An O atom (bonded to 3 In and 1 Zn; to 3 In without the defect; 3.03 Å from the defect) at an O vacancy with one H 3.7 Å away (charge -1; as H on metal; the missing O was bonded to 1 In, 1 Ga and 2 Zn; the metals nearest to the vacant site are Zn at 1.6 Å, In at 2.0 Å, In at 2.2 Å, Zn at 2.3 Å and Ga at 3.0 Å) in non-crystalline In–Ga–Zn oxide with [In]:[Ga]:[Zn] = 4:2:3 was studied in LAK on r2SCAN geometries (remark: such values missed their lab check; a learned potential made the glass; it may ionize in a larger cell; metals trap two of the electrons, and in HSE06 such forms are almost never as stable as charge +1), where its ¹⁷O quadrupole coupling constant (C_Q) equals 3.30 MHz.
Ag diffusion along the Σ5 (310)[001] symmetric tilt grain boundary in bcc Mo was studied in r2SCAN (remark: this method missed its lab check), where its ΔE_sub of Ag relative to the most stable Ag state there equals 0.00 eV and its relative energy of the Ag interstitial or interstitialcy, referenced to the most stable Ag state there equals 1.88 eV.
The reaction Sn(OCH3)3* + F* → Sn vacancy + SnF(OCH3)3(g) at a top Sn atom (originally bonded to 5 O and 1 F) on fluorinated (110) surface of rutile SnO2 bearing 9.3 F atoms per nm² (1.29 nm² cell) was studied in r2SCAN+rVV10 (remark: not checked against measurements; a state may be metastable; sensitive to the slab's thickness; the last uptake includes an O atom's return to its site), where its desorption energy of the volatile etch product equals 3.59 eV.
Within r2SCAN, a Zn atom (bonded to 4 O at 1.92 to 2.07 Å) in a-In-Zn-O (cation ratio In:Zn = 1:2) (defect-free, quenched sample 5) (remark: such values missed their lab check; a learned potential made the glass) is found to have an electric quadrupole interaction constant C_Q(⁶⁷Zn) of 21.4 MHz and a η (EFG) of 0.66.
Within dielectric-dependent r2SCAN hybrid on r2SCAN geometries, Si on As's site at the perfect screw dislocation in GaAs (F-43m) (Burgers vector 1/2⟨110⟩, line along ⟨110⟩, core structure: glide set, reconstructed with a double period, one defect per 16.0 Å of line) (remark: the same calculation in r2SCAN missed its lab check in Si) is found to have a binding energy to the dislocation in charge state -1 (positive = attractive) of 0.53 eV.
The reaction La-O + H2S → La-SH + H-O of one molecule with one La-O bond in vitreous La2Si2O7 (at one 2.43 Å bond picked as typical, with the attacked La bonded to 6 O, and the leaving O to 1 Si and 2 La at angles of 116° and 136° to the bond) was studied in PBE0-D3(BJ) on r2SCAN+rVV10 geometries (remark: barely checked against measurements; a learned potential made the glass; other bonds change too; probably about 0.2 eV too low, to judge by coupled cluster on molecules; the search is unsure in glasses with a metal; the attacked bond doesn't fully break; a higher saddle may lie on the way), where its transition state energy ETS (referenced to the free gas and pristine glass) equals 1.35 eV and its activation energy relative to the molecule's lowest-energy state next to the bond equals 0.70 eV.
Within LAK with a full core hole on r2SCAN geometries, an O atom (neighbours Zn at 1.96 Å (which has 5 O), In at 2.10 Å (6 O), In at 2.22 Å (6 O)) in non-crystalline In–Ga–Zn oxide with [In]:[Ga]:[Zn] = 3:1:2 (defect-free, quenched sample 6, 1 eV broadening, energy scale calibrated to ZnO's measured peak) (remark: such values missed their lab check; a learned potential made the glass) is found to have an O K-edge absorption onset at a cross section of 0.25 Mb of 530.98 eV, an O K-edge absorption centroid position in the 528–548 eV window of 538.45 eV, an oxygen K-edge absorption peak energy (1st of 4 peaks) of 532.4 eV, an energy of the 2nd of 4 maxima in the oxygen K-edge X-ray absorption spectrum of 533.6 eV, an O K-edge absorption peak energy (3rd of 4 peaks) of 537.8 eV and an oxygen K-edge absorption peak energy (4th of 4 peaks) of 541.6 eV.
The band of the antisymmetric N-C stretch of CH3 bonded to N (mixed with the rock of CH3 bonded to N; the higher in wavenumber of 2 such; 4 modes per cell) at the reacting site after the step Hf(NMe2)4 → Hf(NMe2)3* + NMe2* on clean Ru(0001) surface (1.0 nm² cell) was studied in PBEsol (remark: the product may have lower forms), where its mean length of the bonds involved in the stretch equals 1.452 Å.
Within rev-vdW-DF2, the band of the Hf-N stretch of N bonded to two C and Hf (mixed with the N-C stretch of CH2 bonded to C and N; the 2nd highest in wavenumber of 3 such; one mode per cell) at the reacting site after the step O-H* + Hf(NEtMe)4 → O-Hf(NEtMe)3* + HNEtMe on fully passivated Ge(100)-2×1 with one OH on each dimer atom along one side of the row and one H on each along the other (1.3 nm² cell) (remark: the product may have lower forms) is found to have a mean length of the bonds involved in the stretch of 2.060 Å.
Within rev-vdW-DF2, solid In2(C8H18As)2(Et)4 (C8H18As has SMILES CC(C)(C)[As-]C(C)(C)C) (molecular crystal, space group P2/c, 2 formula units per primitive cell) (remark: this method missed its lab check on differences between like compounds; melting and decomposition are ignored; this method overstates metal-organics' vapor pressures, on average over tenfold; this functional's sublimation energies depend on the pseudopotentials) is found to have a vapour pressure at 25 °C expressed as log₁₀(p/Pa) of -8.1, a vapour pressure at 150 °C expressed as log₁₀(p/Pa) of -0.2, a vapour pressure at 200 °C expressed as log₁₀(p/Pa) of 1.8, a vapour pressure at 250 °C expressed as log₁₀(p/Pa) of 3.4 and a T_subl at p_sat = 1 Torr of 484 K.
The band of the symmetric Ga-O stretch of OH bonded to Ga and W (mixed with the bend of OH bonded to Ga and W; one mode per cell) at the reacting site after the step O-WF5* + H2O → O-WF4(OH)* + HF (earlier: WF6 binds at O-H and loses F as HF) on amorphous InGaZnO4 with 6.9 OH per nm² (1.2 nm² cell) was studied in r2SCAN+rVV10 (remark: not checked against measurements; one small patch, and a learned potential made the glass; the product may have lower forms), where its IR band intensity per simulation cell (electric field along the surface normal) equals 5.0 km/mol.
Within r2SCAN, an O atom (bonded to 3 Ga at 1.86 to 1.93 Å) (the lower in coupling of 2 such) in amorphous-phase Ga2O3 (defect-free, quenched sample 6) (remark: such values missed their lab check; a learned potential made the glass) is found to have a ¹⁷O quadrupole coupling constant (C_Q) of 5.44 MHz and a η (EFG) of 0.29.
Within r2SCAN, SnO2 (P42/mnm) with I on 2.08% of the O sites (1.1×10²¹ cm⁻³) (periodic array of neutral dopants, at the undoped r2SCAN lattice, site symmetry m, no spin-orbit coupling) (remark: not checked against measurements; another form is close in energy, and other methods may prefer it) is found to have a rigid-band Fermi level above the CBM of the pristine host at the same electron density of 1.293 eV and a rigid-band density of states at the Fermi level of the undoped host at the same electron concentration of 1.8e+21 per eV per cm³.
An O atom (bonded to 1 In and 2 Ga at 1.84 to 2.19 Å) in non-crystalline In–Ga–Zn oxide with [In]:[Ga]:[Zn] = 2:3:1 (defect-free, quenched sample 6) was studied in HSE06 on r2SCAN geometries (remark: such values missed their lab check; a learned potential made the glass), where its ¹⁷O quadrupole coupling constant (C_Q) equals 5.16 MHz.
Within HSE06, V- and N-doped o-ZrO2 (Pca2₁), V on 3.12% of cation sites and N on 1.56% of anion sites (stress-free, one quasi-random Zr31VO63N cell) (remark: not checked against measurements) is found to have a Hill-averaged bulk modulus of 195 GPa and an arithmetic mean of the Voigt and Reuss shear moduli of 102 GPa.
the Al(CH3)2ClI* → Al(CH3)2I* + Cl* step on the (101) face of Al/Cu-terminated θ-CuAl2 was studied in harmonic transition-state theory on optB88-vdW//rev-vdW-DF2 (remark: the same calculation in rev-vdW-DF2 missed its lab check on barriers), where its log10 of the forward rate coefficient in s⁻¹ at 200 °C equals 9.2, its log10 of the forward rate coefficient in s⁻¹ at 300 °C equals 9.7 and its log10 of the forward rate coefficient in s⁻¹ at 400 °C equals 10.1.
Within ωB97M-V/SMD//B3LYP-D4 with no outer waters, aqueous [Zr(C4H4O4)(OH)2(H2O)2] (distorted octahedral, singlet, ligand bound by 2 carboxyl O; ligand, in any protonation state: succinate) is found to have a highest occupied molecular orbital (HOMO) energy of -10.270 eV, a lowest unoccupied MO energy (orbital may be spatially diffuse) of 0.603 eV, a ΔG_solv (implicit solvent) of -194.8 kJ/mol and a μ of 13.85 D.
The band of the Si-O stretch of OH bonded to Si (mixed with the Si-O stretch of O bonded to Ru and Si; the higher in wavenumber of 2 such; one mode per cell) at the reacting site before the step O-H* + O-Ru(EtCp)* → (O)2Ru* + EtCpH (earlier: Ru(EtCp)(dmpd) binds at O-H and loses dmpd as Hdmpd; dmpd = 2,4-dimethylpentadienyl) on amorphous SiO2 with 4.1 OH per nm² (1.5 nm² cell) was studied in rev-vdW-DF2 (remark: not checked against measurements; one small patch, and a learned potential made the glass), where its IR band intensity per simulation cell (electric field along the surface normal) equals 100 km/mol.
Within r2SCAN+rVV10, the reaction Sc(dmae)2* + F* → Sc vacancy + ScF(dmae)2(g) (dmae = 2-dimethylaminoethoxide) at a top Sc atom (originally bonded to 5 F) on ScF3(100) at its fivefold site (1.62 nm² cell) (remark: not checked against measurements; a state may be metastable; includes a rearrangement of the surface; the vacancy's form may be peculiar to r2SCAN+rVV10) is found to have a desorption energy of the volatile etch product of 6.00 eV.
An O atom (bonded to 2 Ga and 1 Zn; 3.67 Å from the defect) at an O vacancy (charge +2; the missing O was bonded to 2 Ga and 1 Zn; nearest metals Zn at 1.8 Å, Ga at 2.1 Å, Ga at 2.6 Å, Zn at 3.0 Å and Ga at 3.3 Å) in a-Ga-Zn-O (cation ratio Ga:Zn = 2:1) was studied in r2SCAN (remark: not checked against measurements; a learned potential made the glass; without the cell's charged background, about 0.2 eV higher per unit of positive charge; with the core hole its sign may differ), where its O 1s XPS binding energy shift (initial-state approximation) referenced to the mean of all O sites in the defect-free film equals -0.19 eV and its initial-state O 1s core-level shift (CLS) from the same atom's binding energy in the pristine structure equals 0.19 eV.
An In atom (bonded to 5 O; 2.80 Å from the defect) at an O vacancy (charge 0; the missing O was bonded to 3 In and 1 Zn; nearest metals Zn at 1.6 Å, In at 2.1 Å, In at 2.3 Å, In at 2.8 Å and In at 2.9 Å) in non-crystalline In–Ga–Zn oxide with [In]:[Ga]:[Zn] = 5:1:6 was studied in HSE06 on r2SCAN geometries (remark: such values missed their lab check, which had only other elements; a learned potential made the glass), where its ¹¹⁵In nuclear quadrupole coupling constant (C_Q) equals -213 MHz.
Within rev-vdW-DF2, the outward N diffusion step at the RuAl(110) surface terminated by Al and Ru (1.3 N atoms/nm², from its most stable site up to 2.15 Å deep to that on the surface) (remark: not checked against measurements) is found to have an overall classical barrier height (ZPE excluded) of 0.27 eV, a zero-point vibrational energy (ZPVE) correction to the barrier height of -0.02 eV and a pre-exponential factor k0 of the rate coefficient at 300 °C of 7.1e+12 s⁻¹.
Within RPBE on r2SCAN geometries, vacancy-mediated migration of Ge in Mo3Si (trimolybdenum silicide) (Pm-3n) (on Mo's site, paired with a vacancy of Mo, rich limits set by the pure elements or spontaneous vacancies, ignoring other compounds) (remark: the same calculation in r2SCAN missed its lab check; an upper bound; diffusion in real samples may be far faster) is found to have a diffusion activation energy at the equilibrium vacancy concentration under Mo-rich conditions of 3.54 eV and a diffusion activation energy at the equilibrium vacancy concentration under Si-rich conditions of 3.13 eV.
a wurtzite Al0.86B0.14N(0001) thin-film capacitor with its top and bottom Ir(111) electrodes shorted together (8 cation planes thick, ordered alloy with zigzag chains of the rarer cation, fcc Ir strained to fit the film, abrupt single-domain model, at the interface that the polarization points toward) was studied in r2SCAN+rVV10 (remark: not checked against measurements), where its film–electrode spacing, measured from the outermost cations to the first electrode plane equals 2.41 Å, its vertical buckling in the electrode's terminating layer at the interface equals 0.21 Å, its Bader charge per unit area of the electrode half nearer the interface equals -6.51 e/nm², its mean Bader charge q_Bader of the film's outermost N equals -2.32 e and its furthest extent of the film's nitrogen beyond its last cation layer towards the electrode equals -0.03 Å.